[optB88-vdW] AlGa₅P₆ (Pm) (remark: doubtful: it includes the strain energy of another functional's geometry): E_form = -0.47 eV/atom